dissociation of an isolated AlCl2(NSi2H6) molecule into AlCl(NSi2H6) and Cl⁻ upon capture of a free electron; r²SCAN-D4//ωB97X-D3(BJ) (remark: not checked against measurements); thermochemical threshold energy at 0 K: 1.37 eV
MgO in Fm-3m, P on O's site, charge +1, spin 1, about D3d symmetry, nucleus: O with 6 Mg at 2.09 to 2.12 Å, 3.04 Å from the atom with the most spin, mean of 6 alike; DD-PBE0 on HSE06 geometries; isotropic ¹⁷O hyperfine coupling a: -1.60 MHz; axial ¹⁷O hyperfine coupling b (A∥ = a + 2b): -1.47 MHz; quadrupole coupling eQVzz/h of ¹⁷O: -0.76 MHz; net spin on the atom (in its Voronoi cell): 0.014 electrons